Calculated properties

Q: What does GGA-PBEsol give for a neutral C vacancy (V_C) in orthorhombic Zr3AlC (Cmcm, orthorhombic) (30-site supercell, all Δμ = 0 relative to the elemental phases)?
A: The ΔE_f is 2.64 eV.

Task: estimate the rev-vdW-DF2 result for a neutral Ba vacancy (V_Ba) (6-fold site) in orthorhombic Ba2AuCu (Amm2, orthorhombic) (24-site supercell, all Δμ = 0 relative to the elemental phases) (remark: doubtful: it includes the strain energy of another functional's geometry).
Answer: ΔE_f 1.93 eV

Task: estimate the r2SCAN+D3(BJ) result for a neutral Zn vacancy (V_Zn) in monoclinic MgCd2ZnSe4 (Pm, monoclinic) (32-site supercell, all Δμ = 0 relative to the elemental phases).
Answer: ΔE_f 4.01 eV

Q: What does DFT-LDA give for a neutral Sb vacancy (V_Sb) in monoclinic Al8P3As4Sb (Pm, monoclinic) (64-site supercell, all Δμ = 0 relative to the elemental phases) (remark: doubtful: it includes the strain energy of another functional's geometry)?
A: The ΔE_f is 2.63 eV.

Q: What does BEEF-vdW give for a neutral Cu vacancy in Zr4NiCu (P4/mcc) (24-atom cell, from the pure elements) (remark: doubtful: it includes the strain energy of another functional's geometry)?
A: The ΔE_f is 1.17 eV.

Q: What does r2SCAN+rVV10 give for a neutral O vacancy (site 1 of 3) in AgInSe2O8 (C2/m) (36-atom cell, from the pure elements)?
A: The ΔE_f is 1.30 eV.

Q: What does GGA-PBEsol give for a neutral Mn-on-As antisite (Mn_As) in tetragonal RbMnAs (P4/nmm, tetragonal) (24-site supercell, all Δμ = 0 relative to the elemental phases) (remark: doubtful: this method may have relaxed the cell to another structure than the given one)?
A: The ΔE_f is 4.66 eV.

Q: What does GGA-PBEsol give for a neutral Ti vacancy (V_Ti) in tetragonal TiAl2 (I41/amd, tetragonal) (Ti-rich limit, 24-atom supercell)?
A: The ΔE_f is 2.17 eV.

Q: What does DFT-LDA give for a neutral In vacancy (V_In) in tetragonal Rh2ZnIn2 (P4/mbm, tetragonal) (30-site supercell, all Δμ = 0 relative to the elemental phases) (remark: doubtful: it includes the strain energy of another functional's geometry)?
A: The ΔE_f is 2.53 eV.

Q: What does WC give for a neutral Ni vacancy (next to 4 Fe, 4 Ni, 2 Pd and 2 Pt) in Fe3Pt4PdNi4 (Pm) (24-atom cell, from the pure elements) (remark: doubtful: it includes the strain energy of another functional's geometry)?
A: The ΔE_f is 1.86 eV.

Task: estimate the r²SCAN result for a neutral Ge vacancy (V_Ge) (3-fold site) in triclinic Ge2SbSe3 (P-1, triclinic) (36-site supercell, all Δμ = 0 relative to the elemental phases) (remark: doubtful: it includes the strain energy of another functional's geometry).
Answer: ΔE_f 0.81 eV

Task: estimate the GGA-PBEsol result for a neutral Mg vacancy (V_Mg) in tetragonal MgRh4Zn2In (P4/mmm, tetragonal) (32-site supercell, all Δμ = 0 relative to the elemental phases).
Answer: ΔE_f 3.35 eV

Q: What does PET-OMat-S (machine-learned potential) give for a neutral Fe vacancy (V_Fe) (site 1 of 4) in cubic Fe15Ni (Pm-3m, cubic) (Ni-rich limit, 32-atom supercell)?
A: The ΔE_f is 2.03 eV.

Task: estimate the GGA-PBEsol result for a neutral Se self-interstitial (Se_i) in cubic Sc4As3Se (Pm-3m, cubic) (32-site supercell, all Δμ = 0 relative to the elemental phases).
Answer: ΔE_f 3.88 eV

Task: estimate the HSE result for a neutral In vacancy (V_In) in tetragonal Y5Ag2In (I4/mcm, tetragonal) (32-site supercell, all Δμ = 0 relative to the elemental phases) (remark: doubtful: it includes the strain energy of another functional's geometry).
Answer: ΔE_f 2.50 eV

Task: estimate the r2SCAN+SOC result for a neutral Ta vacancy (V_Ta) in monoclinic Ti3TaC (C2/m, monoclinic) (30-site supercell, all Δμ = 0 relative to the elemental phases) (remark: doubtful: it includes the strain energy of another functional's geometry).
Answer: ΔE_f 2.59 eV